Computed values

3C-SiC (F-43m), point defect Cu_Si, 3C polytype, charge +1, spin 1, about C3v symmetry, nucleus: Si with 4 C at 1.88 to 1.89 Å, 3.06 Å from the atom with the most spin, mean of 3 alike by DD-PBE0 on HSE06 geometries (remark: the isotropic part lacks core polarization) → isotropic ²⁹Si hyperfine coupling a 7.82 MHz, axial ²⁹Si hyperfine coupling b (A∥ = a + 2b) 0.15 MHz